First-principles data

compound  symmetry  method  result
Li3CrH6  R-3c  r²SCAN  mean Bader charge (Li) 0.89 e; mean Bader charge (Cr) 1.25 e; mean Bader charge (H) -0.65 e
Sr2Pd3Zn4Ga  P-4m2  r²SCAN  bulk modulus 74 GPa